O vacancy near the interface of amorphous Al<sub>2</sub>O<sub>3</sub> on monolayer MoS<sub>2</sub>, 6.3 Å into the amorphous Al2O3 from interface 2, at a site bonded to 3 Al by r2SCAN+rVV10 (remark: one site in one model; one charge is only metastable; includes a wider rearrangement of the stack; not converged with the cell's size; an unsure charge correction; a lower structure may be missing; the same calculation in HSE06 missed its lab check) -> trap energy above the valence band of 1L MoS<sub>2</sub>, +2/+1 transition 4.24 eV